Task: estimate the SOGGA result for a Ca atom occupying a Ba lattice site in Ba2Nb5O9 (P4/mmm) (substituted fraction x = 1/4).
Answer: DOS within ~0.4 eV of EF 0.198 states/eV per atom

Q: What does HSE06 hybrid DFT give for a neutral Ga vacancy in LaNi3GaB (P-31m) (36-atom cell)?
A: The DOS within ~0.4 eV of EF is 0.420 states/eV per atom.

Task: estimate the r2SCAN meta-GGA result for an In atom occupying a Rh lattice site in Ti2Rh (I4/mmm) (5.56% In doping).
Answer: DOS within ~0.4 eV of EF 0.574 states/eV per atom

Task: estimate the DFT (PBEsol) result for BaSrMg2Si2 (P4mm).
Answer: DOS within ~0.4 eV of EF 0.169 states/eV per atom

Task: estimate the HSE06 hybrid DFT result for a Ta atom occupying a Ti lattice site (5-fold site) in Ti5P3 (P6_3/mcm) (substituted fraction x = 1/20).
Answer: DOS within ~0.4 eV of EF 0.574 states/eV per atom

Task: estimate the HSE06 hybrid DFT result for MgPd2Ga (P4/mmm).
Answer: DOS within ~0.4 eV of EF 0.305 states/eV per atom

Q: What does MGGAC give for a neutral Au antisite on the Al site in YAuAgAl (F-43m) (32 atoms/cell)?
A: The DOS within ~0.4 eV of EF is 0.391 states/eV per atom.

Task: estimate the DFT (PBEsol) result for Pd substituting for Ni in Zr2NiGe2 (C2/m) (1 in 6).
Answer: DOS within ~0.4 eV of EF 0.523 states/eV per atom

Q: What does HISS+SOC give for La4PtCu3 (Pmm2)?
A: The DOS within ~0.4 eV of EF is 0.692 states/eV per atom.

Task: estimate the HSE06 hybrid DFT result for a P atom occupying a C lattice site (next to 6 Ti) in Zr2WTi2C5 (R-3m) (substituted fraction x = 1/20).
Answer: DOS within ~0.4 eV of EF 0.188 states/eV per atom

Task: estimate the DFT-LDA result for ZrNbFe2P2 (Pmn2_1).
Answer: DOS within ~0.4 eV of EF 0.660 states/eV per atom

Q: What does TASK give for a Zn atom occupying a Cu lattice site in Pd7Cu2 (P-31m) (25% Zn doping)?
A: The DOS within ~0.4 eV of EF is 1.055 states/eV per atom.

Task: estimate the TASK result for TiPt (P4/mmm).
Answer: DOS within ~0.4 eV of EF 0.894 states/eV per atom

Task: estimate the DFT (PBEsol) result for TaPt (Pmma).
Answer: DOS within ~0.4 eV of EF 0.543 states/eV per atom

Q: What does r2SCAN meta-GGA give for a neutral Hf vacancy defect in HfAgZn (P4/nmm) (24 atoms/cell)?
A: The DOS within ~0.4 eV of EF is 0.497 states/eV per atom.

Q: What does BEEF-vdW give for NbWSiC3 (Cm)?
A: The DOS within ~0.4 eV of EF is 0.420 states/eV per atom.

Q: What does HSE06 hybrid DFT give for an Ir atom occupying a Rh lattice site in WRh3 (P6_3/mmc) (substituted fraction x = 1/18) (remark: doubtful: the average over energy may be far from the value at the Fermi level itself, and can even change the other way)?
A: The DOS within ~0.4 eV of EF is 0.532 states/eV per atom.

Task: estimate the DFT (PBEsol) result for a La atom occupying a Sc lattice site in MgScRhIn3 (Pmma) (substituted fraction x = 1/4).
Answer: DOS within ~0.4 eV of EF 0.374 states/eV per atom

Q: What does rSCAN give for a neutral Be antisite on the W site in C14 Be2W (36 atoms/cell)?
A: The DOS within ~0.4 eV of EF is 0.247 states/eV per atom.

Task: estimate the HSE06 hybrid DFT result for Ag substituting for Cu in Pd3CuGa2 (C2/c) (1 in 4).
Answer: DOS within ~0.4 eV of EF 0.213 states/eV per atom

Q: What does HSE12 give for a neutral Bi-on-Mg antisite in Mg4Bi3 (I-43d) (28-atom cell)?
A: The DOS within ~0.4 eV of EF is 0.405 states/eV per atom.

Q: What does r²SCAN+SOC give for a Sb atom occupying a Se lattice site (site 2 of 5) in Nb2Mo2S3Se5 (P3m1) (substituted fraction x = 1/15)?
A: The DOS within ~0.4 eV of EF is 0.560 states/eV per atom.

Q: What does DFT-LDA give for a Sn atom occupying a Zr lattice site (6-fold site) in Zr3AlC2 MAX phase (P6_3/mmc) (substituted fraction x = 1/18)?
A: The DOS within ~0.4 eV of EF is 0.318 states/eV per atom.

Q: What does r2SCAN meta-GGA give for Y10Sn3Te3 (P-62m)?
A: The DOS within ~0.4 eV of EF is 0.708 states/eV per atom.